We ran the study of doping limits (r2SCAN+rVV10, against HSE06's band edges) on GaSiTe (R-3m) and found that its p-type Fermi-level pinning energy above the valence-band maximum is -0.80 eV and its E_CBM − E_pin for n-type doping is 0.19 eV. We ran the study of doping limits (r2SCAN, against HSE06's band edges) on Sn2ZnCdO6 (R3) and found that its p-type Fermi-level pinning energy above the valence-band maximum is 1.99 eV and its E_CBM − E_pin for n-type doping is -0.94 eV. When MoWTeSe3 (Pm) is calculated with the study of doping limits (r2SCAN+rVV10, against HSE06's band edges), the p-type Fermi-level pinning energy above the valence-band maximum is -1.90 eV. When Er2O2Se (P-3m1) is calculated with the study of doping limits (r2SCAN, against HSE06's band edges), the p-type Fermi-level pinning energy above the valence-band maximum is -0.56 eV and the E_CBM − E_pin for n-type doping is -0.57 eV. When Sn3O4 (Pbcn) is calculated with the study of doping limits (r2SCAN+rVV10, against HSE06's band edges), the p-type Fermi-level pinning energy above the valence-band maximum is 0.21 eV, the E_CBM − E_pin for n-type doping is -0.29 eV and the lesser of the p-type doping limit above E_V and the n-type doping limit below E_C is -0.29 eV. We ran the study of doping limits (r2SCAN, against HSE06's band edges) on HgBaSe2 (Cmc2_1) and found that its p-type Fermi-level pinning energy above the valence-band maximum is 0.36 eV, its E_CBM − E_pin for n-type doping is 0.55 eV and its lesser of the p-type doping limit above E_V and the n-type doping limit below E_C is 0.36 eV. When Cd2Zn3Se3S2 (Cmc21) is calculated with the study of doping limits (r2SCAN, against HSE06's band edges), the p-type Fermi-level pinning energy above the valence-band maximum is -0.36 eV, the E_CBM − E_pin for n-type doping is -0.38 eV and the larger of the n-type and p-type doping limits is -0.36 eV. We ran the study of doping limits (r2SCAN, against HSE06's band edges) on Sr11Pb4Ti10O35 (P1) and found that its p-type Fermi-level pinning energy above the valence-band maximum is 0.70 eV and its E_CBM − E_pin for n-type doping is 0.54 eV. When IrGaPr2O6 (P2_1/c) is calculated with the study of doping limits (r2SCAN, against HSE06's band edges), the p-type Fermi-level pinning energy above the valence-band maximum is -1.56 eV and the E_CBM − E_pin for n-type doping is 2.05 eV.